DFT results

stishovite (SiO2) in P42/mnm / DFT-PBE / E − E(P1) 118.7 meV atom⁻¹